First-principles data

Crystal & System & Functional & Remark & Shortest Ga-N distance from the solute [Å] & Shortest Ga-Cu distance from the solute [Å] & Bader charge on the Ga solute atom [e] & Hirshfeld magnetic moment on the Ga solute atom [μB] & Gallium solute atomic volume from Voronoi analysis [Å3] \\
\hline
interfacial Ga in the Cu(111)/N-TaN(0001) coincidence interface (N-terminated TaN, WC structure type) & lowest-energy site, one solute atom per 0.66 nm², 4:3 surface unit cell match, twist angle 30°, TaN strain -0.6% and -0.6% & r2SCAN & an idealized interface, with no sites tried inside the TaN & 1.88 & 2.43 & 0.61 & 0.00 & 10.7 \\